Computed values

Calculations on K2ICl in P4/mmm with PBE+D3(BJ) yield a hole effective mass (harmonic mean over directions) of 1.084 mₑ.
Calculations on ordered Ge0.5Si0.5C in R3m with GGA-PBE yield a hole effective mass (harmonic mean over directions) of 0.384 mₑ.